Computed values

Crystal & Space group & System & Method & Remark & Result \\
\hline
Ge5Sn & P-3m1, no. 164 & neutral native Sn interstitial, 36-atom cell & DFT (PBEsol) & doubtful: the cell, or its vacuum, may be too small for this result & density of states within about 0.4 eV of the Fermi level 0.210 states/eV per atom \\
C2N5Zr7 & P-1, no. 2 & - & DFT (r2SCAN) & - & density of states within about 0.4 eV of the Fermi level 0.287 states/eV per atom \\
Pd2YZn4 & P4_2/mnm, no. 136 & neutral vacant Pd site, 28-atom cell & DFT (r2SCAN) & - & density of states within about 0.4 eV of the Fermi level 0.371 states/eV per atom \\
CoTa2 & I4/mcm, no. 140 & Ge incorporated on the Co sublattice, 1 in 8 & v2-sregTM & - & density of states within about 0.4 eV of the Fermi level 0.924 states/eV per atom \\
IrTiZr & C2/m, no. 12 & Hf incorporated on the Zr sublattice, 1 in 12 & DFT (r2SCAN) & - & density of states within about 0.4 eV of the Fermi level 0.710 states/eV per atom \\
As2P3SSc6 & P-1, no. 2 & Y incorporated on the Sc sublattice (next to 1 As, 3 P and 2 S), 1 in 18 & hybrid DFT (HSE06) & - & density of states within about 0.4 eV of the Fermi level 0.159 states/eV per atom \\
Nb2Pt & C2/m, no. 12 & - & DFT (PBEsol) & - & density of states within about 0.4 eV of the Fermi level 0.761 states/eV per atom \\
La6SnBi & P4/mmm & neutral La vacancy (next to 4 Bi and 8 La), 32-atom cell & hybrid DFT (HSE06) & - & density of states within about 0.4 eV of the Fermi level 1.042 states/eV per atom \\
N5TaW4 & P-6m2, no. 187 & neutral vacant Ta site, 40-atom cell & DFT (r2SCAN) & - & density of states within about 0.4 eV of the Fermi level 0.407 states/eV per atom \\
RhTa & P4/nmm, no. 129 & Sn incorporated on the Ta sublattice, 1 in 16 & hybrid DFT (HSE06) & - & density of states within about 0.4 eV of the Fermi level 0.633 states/eV per atom \\
Al2NiRu & P4/mmm, no. 123 & - & r²SCAN-L & - & density of states within about 0.4 eV of the Fermi level 0.271 states/eV per atom \\
FeNi3 & P4/nmm, no. 129 & Pd incorporated on the Ni sublattice (site 1 of 3), 8.33% Pd & DFT (r2SCAN) & - & density of states within about 0.4 eV of the Fermi level 1.008 states/eV per atom; spin polarisation near the Fermi level -72.20 %; net spin moment of the cell 19.45 μB; largest spin moment on one atom 2.911 μB \\